Tb3AlC (Pm-3m), (100) surface by r²SCAN+rVV10 → γ_surf 1.3 J m⁻²
Nb54C (P4/mmm), no spin by r²SCAN+rVV10 → ΔE_f 0.0 eV atom⁻¹
GaRhTa (P63/mmc, hexagonal) by r²SCAN → bulk modulus 212 GPa
RuMg2Y3 (Cmmm, orthorhombic), (100) surface plane by r²SCAN → γ_surf 1.0 J m⁻²
SnHgCu2Te4 (I-4, tetragonal) by r²SCAN+rVV10 → theoretical density 6.69 g/cm^3, energy relative to the most stable decomposition products 5 meV atom⁻¹, cohesive energy of the solid 2.97 eV atom⁻¹; vs expt.: SnHgCu2Te4 (tetragonal, I-42m): density 6.7539 g/cm³ (calculated from lattice parameters, X-ray diffraction)
Ge2As2Te5 (P-3m1, trigonal) by HSE → calculated minimum direct band gap 0.53 eV, calculated energy gap including spin-orbit interaction 0.23 eV
CaRh2Ge2 (I4/mmm), (103) surface by DFT-LDA → γ_surf 1.4 J m⁻²
hexagonal perovskite Ta4Ba5O15 by r²SCAN → elastic shear modulus 68 GPa, tensile modulus 172 GPa
TaTiC2 (R-3m, rhombohedral) by the RPA on the bulk modulus (on r²SCAN's orbitals) → bulk modulus K calculated within the RPA 295 GPa
Zr4BN3 (R-3m, rhombohedral) by r²SCAN → elastic shear modulus 149 GPa, tensile modulus 367 GPa
Cd5SeS4 (Cmc21, orthorhombic) by r²SCAN → bulk modulus 58 GPa
SrCu3As2 (P-3m1) by r²SCAN+rVV10 → weighted surface energy of the Wulff shape 0.80 J m⁻², dominant facet family's share of the equilibrium crystal shape (ECS) area 37 %, degree of flatness of the equilibrium particle shape 1.158, elongation ratio of the Wulff shape 1, sphericity of the Wulff shape 0.91, formation energy E_f of 5 nm NPs -0.331 eV atom⁻¹
MnMgGeO4 (P4122, tetragonal) by r²SCAN+U → bulk modulus 166 GPa
MoIn2O6 (P321, trigonal) by HSE → calculated minimum direct band gap 3.39 eV, calculated energy gap including spin-orbit interaction 3.39 eV
Sc3BO6 (Pnma, orthorhombic), (021) surface plane by r²SCAN → ionization potential 7.1 eV
Pd2Cu5 (C2/c) by r²SCAN → elastic shear modulus 48 GPa, tensile modulus 132 GPa